Q: What does hybrid DFT (HSE06) give for a neutral O vacancy in Ni3CuO (space group Pm-3m) (40-atom cell)?
A: The M$_{tot}$ per cell is 11.97 μ_B and the largest atomic spin magnetic moment is 0.827 μ_B.

Task: estimate the r²SCAN+D3(BJ)-ATM result for the Au$_\text{Zn}$ defect in lithium niobate-type zinc metagermanate (1 of 8 replaced).
Answer: M$_{tot}$ per cell 1 μ_B and largest atomic spin magnetic moment 0.510 μ_B

Task: estimate the DFT (r2SCAN) result for the V$_\text{Ga}^{×}$ defect (site 1 of 2) in rhombohedral ordered Ga$_{0.4}$Al$_{0.6}$N (space group R3m) (40-atom supercell).
Answer: M$_{tot}$ per cell 3 μ_B and largest atomic spin magnetic moment 0.617 μ_B

Task: estimate the hybrid DFT (HSE06) result for a neutral N interstitial in FeRh4 (space group I4/mmm) (25-atom cell) (remark: not the ground state).
Answer: M$_{tot}$ per cell 19.67 μ_B and largest atomic spin magnetic moment 3.611 μ_B

Q: What does DFT (r2SCAN) give for the Mo$_\text{V}$ defect in orthorhombic Ag$_3$VSe$_4$ (space group Pmn2$_1$) (1 of 4 replaced)?
A: The M$_{tot}$ per cell is 1 μ_B and the largest atomic spin magnetic moment is 0.608 μ_B.

Q: What does HISS give for the N$_\text{i}^{×}$ defect in trigonal Ba$_3$CaIr$_2$O$_9$ (space group P$\bar{3}$m1) (30-atom supercell)?
A: The M$_{tot}$ per cell is 7 μ_B and the largest atomic spin magnetic moment is 1.101 μ_B.

Q: What does r²SCAN+D3(BJ)-ATM give for the Sn$_\text{V}$ defect in monoclinic lanthanum vanadate (1 of 4 replaced)?
A: The M$_{tot}$ per cell is 1 μ_B and the largest atomic spin magnetic moment is 0.714 μ_B.

Q: What does r²SCAN+rVV10 give for the Fe$_\text{Ga}$ defect in chalcopyrite copper gallium sulfide (1 of 8 replaced)?
A: The M$_{tot}$ per cell is 5 μ_B and the largest atomic spin magnetic moment is 3.581 μ_B.

Q: What does r²SCAN+D4 give for the V$_\text{Se}^{×}$ defect in rhombohedral La$_3$SeO$_3$ (space group R$\bar{3}$) (28-atom supercell)?
A: The M$_{tot}$ per cell is 0.000 μ_B and the largest atomic spin magnetic moment is 0.029 μ_B.

Q: What does DFT (PBEsol) give for the Al$_\text{Pb}$ defect in monoclinic Na$_2$CdPbO$_4$ (space group P2/m) (1 of 4 replaced)?
A: The M$_{tot}$ per cell is 1 μ_B and the largest atomic spin magnetic moment is 0.192 μ_B.

Task: estimate the OFR2 result for Li substituting for Si in reidite (ZrSiO4) (space group I41/a) (1 in 4).
Answer: M$_{tot}$ per cell 3 μ_B and largest atomic spin magnetic moment 0.559 μ_B

Task: estimate the DFT (LDA) result for W substituting for Ti in cubic SrTiO3 (space group Pm-3m) (1 in 8) (remark: doubtful: the moment doesn't fit the electron count, so bands are partly filled on this k-mesh).
Answer: M$_{tot}$ per cell 0.707 μ_B and largest atomic spin magnetic moment 0.203 μ_B

Task: estimate the WC result for the P$_\text{i}^{×}$ defect in tetragonal BPSe$_4$ (space group I$\bar{4}$) (30-atom supercell) (remark: doubtful).
Answer: M$_{tot}$ per cell 0.328 μ_B and largest atomic spin magnetic moment 0.038 μ_B

Q: What does DFT (PBEsol) give for As substituting for Te in Na3TeF (space group R-3m) (1 in 7)?
A: The M$_{tot}$ per cell is 1 μ_B and the largest atomic spin magnetic moment is 0.218 μ_B.

Task: estimate the BEEF-vdW result for the Hg$_\text{Al}$ defect (site 1 of 3) in hexagonal ScAl$_2$N$_3$ (space group P$\bar{6}$m2) (1 of 12 replaced).
Answer: M$_{tot}$ per cell 1.001 μ_B and largest atomic spin magnetic moment 0.163 μ_B

Q: What does r²SCAN+D3(BJ)-ATM give for the H$_\text{i}^{×}$ defect in trigonal CsHgAlF$_6$ (space group P312) (27-atom supercell)?
A: The M$_{tot}$ per cell is 1 μ_B and the largest atomic spin magnetic moment is 0.309 μ_B.

Task: estimate the DFT (r2SCAN) result for Al substituting for Fe (site 1 of 4) in Fe2Co3 (space group P3m1) (6.25% Al) (remark: doubtful: differences from other cells or methods may come from unequal k-meshes, smearings or other settings).
Answer: M$_{tot}$ per cell 83.33 μ_B

Task: estimate the DFT (r2SCAN) result for the Rh$_\text{Pt}$ defect in cooperite (platinum(II) sulfide) (1 of 16 replaced).
Answer: M$_{tot}$ per cell 1 μ_B and largest atomic spin magnetic moment 0.624 μ_B

Task: estimate the r²SCAN+rVV10 result for the Cl$_\text{O}$ defect (site 1 of 4) in monoclinic CoP$_2$O$_7$ (space group C2) (1 of 21 replaced).
Answer: M$_{tot}$ per cell 14 μ_B and largest atomic spin magnetic moment 3.249 μ_B

Task: estimate the DFT (PBEsol) result for the Ge$_\text{C}$ defect in trigonal KNiAu$_3$C$_6$N$_6$ (space group P312) (1 of 12 replaced).
Answer: M$_{tot}$ per cell 4 μ_B and largest atomic spin magnetic moment 1.557 μ_B

Task: estimate the EV93 result for the S$_\text{O}$ defect (site 2 of 2) in triclinic KH$_4$MnO$_2$Cl$_3$ (space group P$\bar{1}$) (1 of 8 replaced).
Answer: M$_{tot}$ per cell 19.98 μ_B and largest atomic spin magnetic moment 4.514 μ_B

Q: What does DFT (PBEsol) give for the V$_\text{Br}^{×}$ defect (2-fold site) in rhombohedral CsLaIn$_2$Br$_6$ (space group R3) (30-atom supercell)?
A: The M$_{tot}$ per cell is 1 μ_B and the largest atomic spin magnetic moment is 0.149 μ_B.

Task: estimate the DFT (PBEsol) result for the Sb$_\text{Te}$ defect (site 7 of 8) in triclinic ordered HgS$_{0.1}$Se$_{0.1}$Te$_{0.8}$ (space group P1) (1 of 16 replaced) (remark: doubtful: the moment doesn't fit the electron count, so bands are partly filled on this k-mesh).
Answer: M$_{tot}$ per cell 0.542 μ_B and largest atomic spin magnetic moment 0.071 μ_B

Q: What does DFT (PBEsol) give for the V$_\text{Cs}^{×}$ defect in monoclinic CsH$_6$AsC$_2$Se$_2$ (space group C2/c) (48-atom supercell)?
A: The M$_{tot}$ per cell is 0.997 μ_B and the largest atomic spin magnetic moment is 0.097 μ_B.

Task: estimate the r²SCAN+D3(BJ)-ATM result for the Ti$_\text{Ga}$ defect in rhombohedral GaS (gallium(II) sulfide) (space group R$\bar{3}$m) (1 of 14 replaced).
Answer: M$_{tot}$ per cell 1 μ_B and largest atomic spin magnetic moment 0.782 μ_B

Q: What does MS1 give for the As$_\text{S}$ defect in rhombohedral LaSAt (space group R$\bar{3}$m) (1 of 8 replaced)?
A: The M$_{tot}$ per cell is 1 μ_B and the largest atomic spin magnetic moment is 0.276 μ_B.

Task: estimate the r²SCAN+D3(BJ) result for the P$_\text{S}$ defect (site 2 of 3) in monoclinic ordered GeS$_{1.5}$Se$_{0.5}$ (space group Cm) (dopant: P, 8.33%).
Answer: M$_{tot}$ per cell 1 μ_B and largest atomic spin magnetic moment 0.461 μ_B

Q: What does HLE17 give for the Hg$_\text{Au}$ defect in rhombohedral AuAgF$_6$ (space group R$\bar{3}$) (1 of 4 replaced) (remark: doubtful: the moment doesn't fit the electron count, so bands are partly filled on this k-mesh)?
A: The M$_{tot}$ per cell is 2.482 μ_B and the largest atomic spin magnetic moment is 0.328 μ_B.

Task: estimate the r²SCAN+D3(BJ) result for a neutral vanadium-on-titanium antisite in tetragonal VTiTaO$_6$ (space group P4$_2$nm) (36-atom supercell).
Answer: M$_{tot}$ per cell 9 μ_B and largest atomic spin magnetic moment 1.545 μ_B

Q: What does BEEF-vdW give for Cd substituting for Cu in CoCuF6 (space group C2/m) (1 in 4) (remark: doubtful: the cells may be in different spin or electronic states, so their differences needn't come from the stated change)?
A: The M$_{tot}$ per cell is 14.98 μ_B.

Task: estimate the r²SCAN+D3(BJ)-ATM result for Au substituting for Zn (site 2 of 2) in Zn3V2O8 (space group Cmce) (1 in 6).
Answer: M$_{tot}$ per cell 1 μ_B and largest atomic spin magnetic moment 0.499 μ_B

Q: What does DFT (LDA) give for the V$_\text{Na}^{×}$ defect (site 2 of 2) in rhombohedral Na$_2$LiScCl$_6$ (space group R3) (40-atom supercell) (remark: doubtful: the moment doesn't fit the electron count, so bands are partly filled on this k-mesh)?
A: The M$_{tot}$ per cell is 0.749 μ_B and the largest atomic spin magnetic moment is 0.055 μ_B.